Computed values

compound, symmetry, system, measured, functional, remark, result
MnRh2Al, Fm-3m, "(110) surface, 8.4 Å film", -, r2SCAN, -, calculated VBM–CBM gap 0.0 eV
Ta2Te3, C2/m, "sheet, 1 layer", -, rVV10, -, energy of cleavage 0.4 J/m^2
Ti4Nb3Pd, Pmmm, "neutral Nb vacancy (14-fold site), 32-atom cell, from the pure elements", -, vdW-DF2, doubtful: it includes the strain energy of another functional's geometry, formation energy E_f 1.5 eV
CaSn2Te3, P-3m1, "(11-20) facet, 4.5 Å thick", -, SOGGA, -, ionization potential 4.9 eV
La2SiO5, P2_1/c, "Hf_La center (7-fold site), 1 out of 8", -, HSE06, doubtful: two programs disagree under PBEsol, substitutional energy 2.7 eV
LaNiCuSi2, -, "(100)-oriented film, ≈8-Å-thick layer, indices in the ordered crystal's lattice basis", -, PBEsol, -, N(E) within ~0.2 eV of EF 0.632 states/eV per atom
Cd4Hg2S5Te, C222, "neutral F_i center, supercell size: 24 atoms, reference: pure elements", -, HSE06, doubtful: it includes the strain energy of another functional's geometry, formation energy E_f -1.1 eV
CaNi2Cu4, I4/mmm, "(100) facet, 9.3 Å thick", -, HSE06, doubtful: it includes the strain energy of another functional's geometry, surface energy γ 1.2 J/m^2
ScIn4AlN6, P3m1, "Mg substituting for In (site 4 of 4), 1 in 16", -, r2SCAN, -, calculated width of the largest electronic gap close to EF 1.028 eV; calculated energy gap between occupied and unoccupied states 0.000 eV
Mg2GeO4, Fddd, -, "Mg2GeO4 (olivine, Pnma): bulk modulus = 120 GPa (single crystal, 298 K, adiabatic)", PBEsol, -, compression modulus 116 GPa
MgPtNiAl, F-43m, "(110) facet, 17.0 Å thick", -, r2SCAN-L, -, N(E) within ~0.2 eV of EF 0.513 states/eV per atom
Zr5NbB3C2, C2/m, -, -, HSE03, -, mean atomic volume 15 Å³/atom
Si, Ia-3, "Nb_Si center, 1 out of 64", -, r2SCAN, -, "cell length a 6.642 Å; ⟨dNN⟩ (dopant site, 4-fold coordination) 2.545 Å; relative change in volume per atom -0.191 %"
Mg6Ir4ZnCdSi4, Cm, -, -, MACE-MPA-0 (machine-learned potential), -, mean atomic volume 17 Å³/atom
InAl5PAs5, P3m1, "neutral As_i center, supercell size: 48 atoms, reference: pure elements", -, HSE06, doubtful: it includes the strain energy of another functional's geometry, formation energy E_f 3.3 eV
BiInS3, Pnma, "(001) facet, 13.0 Å thick", -, HISS, doubtful: it includes the strain energy of another functional's geometry, surface energy γ 0.1 J/m^2